Task: estimate the r²SCAN result for NaMgSb (P4/nmm).
Answer: electronic permittivity by r2SCAN 7.65

Task: estimate the r²SCAN result for BaHfF₆ (R-3).
Answer: electronic permittivity by r2SCAN 2.32

Q: What does r²SCAN give for RbAlSiS₄ (I-4)?
A: The electronic permittivity by r2SCAN is 3.41.

Task: estimate the r²SCAN result for MgZn₂BeTe₄ (I-4).
Answer: electronic permittivity by r2SCAN 6.82